Simulation summary

rhombohedral KTiS2 (space group R-3m, No. 166) was studied in r²SCAN, where its ρ equals 2.99 g cm⁻³, its cohesive energy per atom equals 4.45 eV atom⁻¹ and its DOS at EF equals 0.29 per eV per atom.
Within GGA-PBE, YMnO4 (space group I41/amd) is found to have a ρ of 4.30 g cm⁻³, an energy above the lowest-energy combination of other phases of -39 meV/atom and a cohesive energy per atom of 5.86 eV atom⁻¹.
Within r2SCAN+rVV10, monoclinic Cu2Al4Te7 (space group C2, No. 5) is found to have a ρ of 5.01 g cm⁻³, an energy above the lowest-energy combination of other phases of -3 meV/atom and a cohesive energy per atom of 3.59 eV atom⁻¹.
Within r²SCAN, cubic LuCoRuSn (space group F-43m, No. 216) is found to have a ρ of 11.34 g cm⁻³, a cohesive energy per atom of 4.99 eV atom⁻¹ and a DOS at EF of 0.20 per eV per atom.
orthorhombic K2AgVSe4 (space group Fddd, No. 70) was studied in GGA-PBE, where its ρ equals 3.74 g cm⁻³, its energy above the lowest-energy combination of other phases equals 26 meV/atom and its cohesive energy per atom equals 3.36 eV atom⁻¹.
cubic TcNiAl2 (space group Fm-3m, No. 225) was studied in r²SCAN, where its ρ equals 6.84 g cm⁻³, its energy above the lowest-energy combination of other phases equals 47 meV/atom, its cohesive energy per atom equals 5.06 eV atom⁻¹ and its DOS at EF equals 0.35 per eV per atom.
Within GGA-PBE, tetragonal KLiS (space group P4/nmm, No. 129) is found to have a ρ of 1.97 g cm⁻³, an energy above the lowest-energy combination of other phases of -26 meV/atom and a cohesive energy per atom of 3.09 eV atom⁻¹.
Within r2SCAN+D4, rhombohedral La3SbO3F3 (space group R-3m, No. 166) is found to have a ρ of 6.03 g cm⁻³ and an energy above the lowest-energy combination of other phases of 78 meV/atom.
orthorhombic K2LiVO4 (space group C2221, No. 20) was studied in r²SCAN, where its ρ equals 2.68 g cm⁻³, its energy above the lowest-energy combination of other phases equals 31 meV/atom and its cohesive energy per atom equals 4.83 eV atom⁻¹.
SrPd3Ga2 (space group P6/mmm) was studied in r²SCAN, where its ρ equals 8.19 g cm⁻³, its cohesive energy per atom equals 4.11 eV atom⁻¹ and its DOS at EF equals 0.19 per eV per atom.
Within r²SCAN, trigonal Ba2Nb3O9 (space group P-3m1, No. 164) is found to have a ρ of 5.89 g cm⁻³, an energy above the lowest-energy combination of other phases of 20 meV/atom, a cohesive energy per atom of 6.60 eV atom⁻¹ and a DOS at EF of 0.18 per eV per atom.
Within r²SCAN, rhombohedral copper ferrite (CuFe2O4) (space group R3m, No. 160) is found to have a ρ of 5.43 g cm⁻³, an energy above the lowest-energy combination of other phases of 81 meV/atom, a cohesive energy per atom of 4.86 eV atom⁻¹ and a DOS at EF of 0.08 per eV per atom. Experiment gives CuFe2O4 (spinel) a density of 5.38 g/cm³.
tetragonal Mn2VF6 (space group P42/mnm, No. 136) was studied in GGA-PBE, where its ρ equals 3.83 g cm⁻³ and its cohesive energy per atom equals 4.61 eV atom⁻¹.
Within r²SCAN, monoclinic Tl2HfS3 (space group P21/m, No. 11) is found to have a ρ of 7.29 g cm⁻³, an energy above the lowest-energy combination of other phases of -12 meV/atom and a cohesive energy per atom of 4.41 eV atom⁻¹.
tetragonal Rb2MnClF4 (space group P4/mmm, No. 123) was studied in r2SCAN+U, where its ρ equals 2.84 g cm⁻³ and its energy above the lowest-energy combination of other phases equals 123 meV/atom.
monoclinic (H3O)Cl·H2O (space group Cm, No. 8) was studied in r2SCAN+rVV10, where its ρ equals 1.62 g cm⁻³ and its cohesive energy per atom equals 3.35 eV atom⁻¹. In the lab, HCl(H2O)2 (solid, P21/c) shows a density of 1.46 g/cm³.